Calculated properties

crystal & symmetry & system & method & lattice constant a [Å] & lattice constant c [Å] & density [g/cm³] & mean distance to the nearest neighbour [Å] & shortest distance from N to its first shell of neighbours [Å] & longest distance from N to its first shell of neighbours [Å] \\
\hline
MoN$_2$W & P-3m1, trigonal & -1.5% biaxial strain in the (0001) plane & GGA-PBE & 2.816 & 5.800 & 12.83 & 2.176 & 2.174 & 2.182 \\